Simulation summary

## CdZnSSe [P3m1]
vdW-DF-cx results
formation energy from the elements: -0.7 eV/atom